Task: estimate the PET-MAD-S 1.6 (machine-learned potential) result for cubic IrSiTa (F4̄3m) (-4.5% [111] uniaxial strain).
Answer: lowest optical phonon frequency at Γ (imaginary shown as negative) 202.7 cm⁻¹

Task: estimate the HSE06 result for tetragonal Pb₂SSe (I4₁/amd) (pressure: 2 GPa).
Answer: relative change in volume ΔV/V0 -3.394 %